We ran DD-RSH-CAM on interstitial Cu in AlSb (F-43m) (remark: a lower state may be missing; the guest may have taken a host atom's site; spin-orbit coupling matters here, and is left out; less sure for a partly filled d or f shell; this method missed its lab check) and found that its (-1/+1) charge transition level above the VBM is 1.31 eV and its (-1/+1) charge transition level below the CBM is 0.48 eV.
When an O atom (neighbours Ga at 1.84 Å (which has 3 O), In at 2.13 Å (6 O), In at 2.15 Å (6 O); 3.07 Å from the defect) at an O vacancy (charge 0; the missing O was bonded to 1 In, 1 Ga and 1 Zn; nearest metals Zn at 1.5 Å, Ga at 1.7 Å, In at 2.1 Å, Ga at 2.9 Å and Zn at 3.5 Å) in a-In–Ga–Zn–O with cation ratio In:Ga:Zn = 2:1:1 (1 eV broadening, energy scale calibrated to ZnO's measured peak) is calculated with r2SCAN with half a core hole (remark: not checked against measurements; a learned potential made the glass), the oxygen K-edge photoabsorption cross section at peak 1 of 4 is 1.05 Mb, the X-ray absorption cross-section σ at the 2nd of 4 O K-edge peaks is 0.74 Mb, the O K-edge XANES peak cross-section (peak 3 of 4) is 0.92 Mb and the O K-edge XAS peak cross-section (peak 4 of 4) is 0.52 Mb.